Computed values

amorphous Al2O3 with 7.2 F per nm², reaction Al* + 3 F* + 3 HCl(g) → Al vacancy + AlCl3(g) + 3 HF(g) at a top Al atom (originally bonded to 2 O and 2 F), 1.11 nm² cell by rev-vdW-DF2//r2SCAN+rVV10 (remark: r2SCAN+rVV10 missed its lab check on which materials etch; one patch of a glass that a learned potential made; the surface is metastable, as it has a lower form) → overall reaction energy per atom removed 3.48 eV